Simulation summary

* W on Si's site near the interface of SiO2 on Si(001) (model 3), 1.4 Å into the amorphous SiO2 from interface 2, at a site bonded to 4 O: HISS (remark: one site in one model; not converged with the cell's size; the same calculation in HSE06 missed its lab check) spacing of the (q/q−1) and (q+1/q) charge transition levels, U_eff = ε(q/q−1) − ε(q+1/q), at q = +1 1.19 eV